Within DFT-LDA, Ca9Sn2GeO3 in P-3m1 (remark: doubtful: it includes the strain energy of another functional's geometry) is found to have an energy of mixing from Ca3SnO and Ca3GeO in the Pm-3m structure of 2.697 meV/atom.